Q: What does transition-state theory on HSE06-D3(BJ)//r2SCAN+rVV10 give for the reaction Ru(tmm)(CO)3 → Ru(tmm)(CO)2* + CO (Ru(tmm)(CO)3 = tricarbonyl(trimethylenemethane)ruthenium) at a full inhibitor layer of bis(dimethylamino)dimethylsilane (bound by SiMe2(NMe2)2 + H* → SiC4H12N* + C2H7N; 0.7 per nm²) on methylated amorphous SiO2 (a model of SiOCH), with 2.8 Si-CH3 and 1.4 OH per nm² (1.45 nm² cell, gas at 10 Pa) (remark: not checked against measurements; from a constrained structure, not a true saddle; one patch of a glass that a learned potential made; the constraint may raise the top; the slab may have a lower form; with estimated vibrations)?
A: The log k (base 10, k in s⁻¹) for the surface reaction from the adsorbed state at 250 °C is -14.3.